DFT results

compound, symmetry, system, theory, remark, result, experimental value
kesterite Cu2ZnSnSe4, I-4, -1.5% uniaxial strain along [001], DFT-PBE, -, computed band-gap energy 0.00 eV, unstrained Cu2ZnSnSe4 (I-4): band gap 1.04 eV
indium disilicate, "Fd3̄m, no. 227", under 6 GPa, DFT-r2SCAN, -, computed lowest direct band-gap energy E_dir 3.341 eV, -
CuAu-ordered GaAlN₂, -, "biaxial ε∥ = +3%, (110) plane", DFT (LDA), -, computed band-gap energy 2.50 eV, -
GeSb2Te4, -, sheet, DFT (LDA), doubtful, electron affinity 4.84 eV, -
Ta₄NBr, "P4mm, no. 99", -, vdW-DF-cx, "doubtful: the k-mesh, or the interpolation on it, may be too coarse", electronic DOS in a window of about ±0.2 eV centered on the Fermi energy 0.598 states/eV per atom, -
WMo₃S₈, "Imm2, no. 44", -, r²SCAN+D3(BJ), -, longest Mo–X distance (X = first-shell neighbor) 2.408 Å, -
Ag₂TaNbO₆, "R3, no. 146", "biaxial ε∥ = +1%, (0001) plane", rev-vdW-DF2, -, computed band-gap energy 1.94 eV, -
GaBNAs, "P6̄m2, no. 187", keeping the AlBNAs lattice, vdW-DF-cx, -, computed lowest direct band-gap energy E_dir 0.749 eV, -